| Compound | Space group | Theory | Remark | E_f [eV per atom] |
|---|---|---|---|---|
| LuGa4N5 | I4/m | DFT (LDA) | doubtful: it includes the strain energy of another functional's geometry | -0.66 |
| SnMo₃S₆Te₂ | P3m1 | rVV10 | - | -0.50 |
| La₂Ag₄ZnIn₃ | Amm2 | DFT-PBEsol | - | -0.29 |
| Ba2CaSe3 | P-3m1 | DFT (LDA) | doubtful: it includes the strain energy of another functional's geometry | -2.03 |
| Ge₅SSe₃Te | R3m | DFT-PBEsol | - | -0.21 |
| RbK₂TlBr₄ | P2/m | WC | - | -1.60 |
| Pb₄ZnS₄Se | R3m | r2SCAN+rVV10 | - | -0.54 |
| ZnSiPAs | I212121 | vdW-DF-cx | doubtful: it includes the strain energy of another functional's geometry | -0.21 |
| CuSiO₃ | Pmma | DFT-PBEsol | not the ground state; doubtful: it includes the strain energy of another functional's geometry | -1.88 |
| AlCoB | P4/nmm | SCAN | doubtful: it includes the strain energy of another functional's geometry | -0.25 |
| WAl₅ | R32 | DFT-r2SCAN | - | -0.17 |
| TiIrCoGe | I4̄m2 | DFT-PBEsol | - | -0.60 |
| HfSnTiSe₆ | Cm | HSE06+D3(BJ) | - | -1.03 |
| L12 Cu₃Ag | Pm3̄m | DFT-HSE06 | - | 0.06 |
| Rb₂CdO₂ | Ibam | BEEF-vdW | - | -1.15 |
| NbPd | P4/nmm | MS-PBEl | - | -0.33 |